{"formula": "ordered Mo₀.₃₇₅W₀.₆₂₅N", "sg": "C2/m, No. 12", "xc": "DFT-r2SCAN", "calculated band gap Eg [eV]": 0.00}